DFT results

Q: What does DFT (r2SCAN) give for the (01-15) surface of BiAu3O6 in R3m (remark: may be polar)?
A: The surface energy is 0.4 J/m².

Task: estimate the DFT (r2SCAN) result for tetragonal Cd15PbGe8Si8P32 (2 0 1) in P-4 (remark: may be polar).
Answer: surface energy 0.8 J/m²

Q: What does DFT (r2SCAN) give for cubic MgPt4Sn7 (2 2 1) in P-43m?
A: The surface energy is 0.8 J/m².

Task: estimate the DFT (r2SCAN) result for rhombohedral YHfN2 (10-17) in R-3m.
Answer: surface energy 1.8 J/m²